Computed values

## amorphous InGaZnO4 (cooled at 3 K/ps), Ga atom (bonded to 4 O; 2.71 Å from the defect) at interstitial H (charge -1; as H on metal; nearest metals Zn at 1.5 Å, Ga at 2.5 Å, Ga at 2.7 Å, In at 2.9 Å and Ga at 3.0 Å)
HSE06 on r2SCAN geometries results
remark: such values missed their lab check; a learned potential made the glass; usually not the lowest form at this charge; includes a lasting rearrangement of the glass
⁷¹Ga C_Q: 11.5 MHz